Simulation summary

- strontium tetrachloroaluminate (SrAl2Cl8) [I41/acd, tetragonal]: r2SCAN+rVV10 abs(CQ) for Al 2.92 MHz, highest ν_NQR(Al) 0.874 MHz
- La2NiRh4Sb3 [P-4m2, tetragonal]: r2SCAN abs(CQ) for Ni 8.62 MHz, highest ν_NQR(Ni) 4.31 MHz